Computed values

When K5Hf12N18 in P2/m, No. 10 is calculated with r2SCAN meta-GGA, the bulk modulus is 130 GPa.